Li2GeS3 [Cc] by HSE06 → ΔHf -1.00 eV/atom
Ag2ZnCl4 (silver zinc chloride) [I-4] by r²SCAN → ΔHf -0.94 eV/atom
Ca3Ga3Ge2SbO14 [P321] by HSE06 → ΔHf -2.22 eV/atom
GaAlNSb [Pmc21] by r²SCAN → ΔHf -0.31 eV/atom
Mg3SnSe4 [I-42m] by r²SCAN → ΔHf -1.09 eV/atom
TiMoReS6 [Cm] by LDA (remark: doubtful: it includes the strain energy of another functional's geometry) → ΔHf -1.07 eV/atom
SrAg2Te2 (strontium silver telluride) [P-3m1] by HSE06 → ΔHf -0.90 eV/atom
Cs2KZrOCl5 [I4mm] by SevenNet-l3i5 (machine-learned potential) → ΔHf -2.12 eV/atom
ζ′-Au5Sn by mBEEF (remark: doubtful: it includes the strain energy of another functional's geometry) → ΔHf -0.05 eV/atom; vs lab value: formation enthalpy -34.8 kJ/mol (ζ′, hcp)
MgTl2Cl4 (magnesium thallium chloride) [C2/m] by LDA (remark: doubtful: it includes the strain energy of another functional's geometry) → ΔHf -1.47 eV/atom
WMoPt2 [P4/mmm] by AM05 (remark: doubtful: it includes the strain energy of another functional's geometry) → ΔHf -0.24 eV/atom
YInSe2 (yttrium indium selenide) [Amm2] by GGA-PBEsol → ΔHf -1.24 eV/atom
BaSbAs [P21/m] by SevenNet-0 (machine-learned potential) → ΔHf -0.81 eV/atom
Y4AsP2Se [P2/m] by BEEF-vdW → ΔHf -1.72 eV/atom
Mg4SiGeO8 [F-43m] by r²SCAN+D3(BJ)-ATM → ΔHf -2.83 eV/atom
Ca-Pt-In compound CaPtIn5 [P4/mmm] by PET-OMat-S (machine-learned potential) → ΔHf -0.40 eV/atom
SnSi5 (tin silicide) [Imm2] by r²SCAN → ΔHf 0.08 eV/atom
Sc2Sn [P63/mmc] by r²SCAN-L → ΔHf -0.54 eV/atom
B4NP2Sb [P3m1] by HSE06 → ΔHf 0.16 eV/atom
GeSn2Te3 [P-3m1] by GGA-PBEsol → ΔHf -0.22 eV/atom
GaSeF [C2/m] by r²SCAN+D3(BJ) → ΔHf -1.57 eV/atom
ZrTaGaC [P-3m1] by SCAN (remark: doubtful: it includes the strain energy of another functional's geometry) → ΔHf -0.69 eV/atom
HfTaPt10 [C2/m] by GGA-PBEsol → ΔHf -0.64 eV/atom
KLiMg3O4 (potassium lithium magnesium oxide) [Cm] by BEEF-vdW → ΔHf -2.37 eV/atom